DFT results

HSE run on 4H-SiC (space group P63mc), Rh on Si's site, 4H polytype, charge -2, spin 3/2, on the hexagonal site of Si, about C3v symmetry finished: total spin population on the C atoms = 1.04 electrons, total spin population on the Rh atoms = 1.47 electrons, total spin population on the Si atoms = 0.48 electrons
HSE run on monoclinic ZrO2 (space group P21/c), C on O's site next to C on O's site, charge -1, spin 1/2, on the O site with 4 Zr at a mean 2.21 Å and the O site with 3 Zr at a mean 2.09 Å, about C1 symmetry (remark: this charge is never the stable one) finished: total spin population on the C atoms = 0.55 electrons, total spin population on the O atoms = 0.16 electrons, total spin population on the Zr atoms = 0.29 electrons
HSE run on cubic C (carbon) (space group Fd3̄m), substitutional silicon dopant next to a lattice vacancy (Si_{C}–V_{C}), paramagnetic S = 1/2 center, net charge +1, roughly C2h geometry finished: total spin population on the C atoms = 0.99 electrons, total spin population on the Si atoms = 0.01 electrons
r²SCAN on HSE06 geometries run on Ge (germanium), substitutional carbon dopant next to a lattice vacancy (C_{Ge}–V_{Ge}), in the -2 charge state with spin 1, roughly Cs point symmetry, at the measured lattice finished: total spin population on the C atoms = 0.58 electrons, total spin population on the Ge atoms = 1.42 electrons